{"formula": "W4TaS9Te", "sg": "R3m", "case": "neutral S vacancy (site 6 of 9), supercell of 45 atoms", "xc": "DFT-HSE06", "near-Fermi-level density of states (DOS, window half-width ≈ 0.4 eV) [states/eV per atom]": 0.062}
{"formula": "Co2Cu5", "sg": "R-3m", "xc": "MACE-MPA-0 (machine-learned potential)", "C44 [GPa]": 45.89, "Voigt-Reuss-Hill Poisson ratio ν_VRH": 0.324, "longitudinal acoustic velocity (polycrystalline average) [km s⁻¹]": 4.971, "aggregate shear-wave velocity VS [km s⁻¹]": 2.536, "Debye temperature from elastic constants [K]": 372.7}
{"formula": "AgZn4", "sg": "I4/m", "xc": "DFT-HSE06", "remark": "doubtful: it includes the strain energy of another functional's geometry", "formation energy from the elements [eV/atom]": 0.00}
{"formula": "Bi2Se3 (100) surface", "sg": "P21/m", "case": "21.7 Å thick layer", "xc": "r2SCAN+rVV10", "valence band maximum below the vacuum level [eV]": 5.83}
{"formula": "AgLaMg2", "sg": "F-43m", "xc": "DFT-r2SCAN", "near-Fermi-level density of states (DOS, window half-width ≈ 0.4 eV) [states/eV per atom]": 0.574}
{"formula": "Sc3AsSe2", "sg": "C2/m", "xc": "BEEF-vdW", "volume [Å3/atom]": 20.9}
{"formula": "Cu7PdPt4", "sg": "P-3m1", "xc": "DFT-HSE06", "C33 [GPa]": 280.6, "C44 [GPa]": 52.37, "Voigt-Reuss-Hill Poisson ratio ν_VRH": 0.327}
{"formula": "RhLi2K2O4", "sg": "C2/m", "case": "F incorporated on the O sublattice (3-fold site), 1 of 16 replaced", "xc": "DFT-r2SCAN", "lattice constant a [angstrom]": 11.69, "lattice constant b [angstrom]": 3.250, "unit-cell parameter c [angstrom]": 5.951, "mean distance between the dopant and its 3 nearest neighbours [angstrom]": 2.133, "relative change in mean atomic volume [%]": 0.616}
{"formula": "Ru2BaO8 (110) surface", "sg": "C2/m", "case": "4.7 Å thick layer", "xc": "DFT-HSE06", "remark": "doubtful", "calculated band gap [eV]": 1.30}
{"formula": "AlRuSrO6", "sg": "P312", "case": "neutral O vacancy, supercell of 27 atoms", "xc": "DFT-r2SCAN", "average outward relaxation of the first-neighbor shell around the defect [angstrom]": 0.287, "largest host-atom relaxation distance [angstrom]": 0.431}
{"formula": "Tl2PdBr2Cl4", "sg": "I4/mmm", "xc": "DFT-HSE06", "calculated direct band gap [eV]": 1.591}
{"formula": "MgLaIrGe2", "sg": "I-4m2", "case": "(100) surface, 12.5 Å film", "xc": "BEEF-vdW", "near-Fermi-level density of states (DOS, window half-width ≈ 0.2 eV) [states/eV per atom]": 0.540}
{"formula": "WPt2", "sg": "Immm", "case": "Bi substituting for W, 1 in 9", "xc": "DFT-HSE06", "near-Fermi-level density of states (DOS, window half-width ≈ 0.4 eV) [states/eV per atom]": 0.402}
{"formula": "BiAuCa", "sg": "Cmc21", "case": "Mg incorporated on the Au sublattice, 1 of 8 replaced", "xc": "DFT-PBEsol", "near-Fermi-level density of states (DOS, window half-width ≈ 0.4 eV) [states/eV per atom]": 0.306}
{"formula": "Al3Fe4V", "sg": "P4/mmm", "xc": "DFT-r2SCAN", "near-Fermi-level density of states (DOS, window half-width ≈ 0.4 eV) [states/eV per atom]": 0.659, "maximum local spin moment [μ_B]": 0.999}
{"formula": "YSc2AlO6", "sg": "R3", "xc": "HISS", "calculated maximum bandgap in the neighbourhood of the Fermi energy [eV]": 7.181, "calculated energy gap between occupied and unoccupied states [eV]": 7.181}
{"formula": "Al3Ga2InP6 (100) surface", "sg": "C2", "case": "11.7 Å thick layer", "xc": "DFT-r2SCAN", "EA [eV]": 4.29}
{"formula": "AuScBaTe3", "sg": "Cmcm", "xc": "DFT-r2SCAN", "calculated band gap [eV]": 0.45}
{"formula": "Ta2Si", "sg": "I4/mcm", "case": "Pd incorporated on the Si sublattice, 1 of 8 replaced", "xc": "HSE12", "near-Fermi-level density of states (DOS, window half-width ≈ 0.4 eV) [states/eV per atom]": 0.390}
{"formula": "Ga3NPSb", "sg": "P3m1", "case": "(11-20) surface, 5.6 Å film", "xc": "DFT-PBEsol", "EA [eV]": 4.48}
{"formula": "LiCd2GaS4", "sg": "I-42m", "case": "neutral Ga vacancy, 32-atom cell", "xc": "DFT-r2SCAN", "average outward relaxation of the first-neighbor shell around the defect [angstrom]": -0.036, "largest host-atom relaxation distance [angstrom]": 0.072}
{"formula": "RuPS", "sg": "P21/c", "case": "(100) surface, 10.7 Å film", "xc": "rev-vdW-DF2", "calculated band gap [eV]": 0.45}
{"formula": "Pt3Te2", "sg": "R32", "xc": "PET-MAD-S 1.6 (machine-learned potential)", "C44 [GPa]": 19.36, "Voigt-Reuss-Hill Poisson ratio ν_VRH": 0.376, "longitudinal acoustic velocity (polycrystalline average) [km s⁻¹]": 3.471, "aggregate shear-wave velocity VS [km s⁻¹]": 1.545, "Debye temperature from elastic constants [K]": 187.4}
{"formula": "TaCrCa2O6", "sg": "C2/m", "case": "Ti incorporated on the Cr sublattice, 1 of 4 replaced", "xc": "DFT-PBEsol", "remark": "not the ground state; doubtful: the run may have ended in a false, metastable or unconverged electronic or spin state", "calculated maximum bandgap in the neighbourhood of the Fermi energy [eV]": 0.568, "calculated energy gap between occupied and unoccupied states [eV]": 0.000}
{"formula": "BiLaO3 (010) surface", "sg": "P21/c", "case": "9.5 Å thick layer", "xc": "DFT-r2SCAN", "EA [eV]": 1.83}
{"formula": "AlOCl", "case": "neutral O vacancy in a sheet, 24-atom cell", "xc": "DFT-HSE06", "calculated maximum bandgap in the neighbourhood of the Fermi energy [eV]": 4.890, "calculated energy gap between occupied and unoccupied states [eV]": 4.890}
{"formula": "Cu2Ba3O5 (010) surface", "sg": "Immm", "case": "8.1 Å thick layer", "xc": "BEEF-vdW", "remark": "doubtful: it includes the strain energy of another functional's geometry", "specific surface energy [J/m²]": 0.58}
{"formula": "AlB2-type YB2 (10-11) surface", "case": "11.4 Å thick layer", "xc": "DFT-HSE06", "WF [eV]": 3.19}
{"formula": "GaKSb4", "sg": "Pnma", "case": "neutral Sb vacancy (site 3 of 4), 48-atom cell, μi = μi(pure element)", "xc": "PET-OMat-S (machine-learned potential)", "formation energy [eV]": 1.30}
{"formula": "CrK2FrO4 (100) surface", "sg": "I-42m", "case": "9.6 Å thick layer", "xc": "DFT-HSE06", "valence band maximum below the vacuum level [eV]": 4.24}
{"formula": "Pd16Se7", "sg": "I-43m", "xc": "r2SCAN+rVV10", "near-Fermi-level density of states (DOS, window half-width ≈ 0.4 eV) [states/eV per atom]": 0.567}
{"formula": "BeSrAsH (11-20) surface", "sg": "P3m1", "case": "4.0 Å thick layer", "xc": "PBEsol+D3(BJ)", "EA [eV]": 2.59}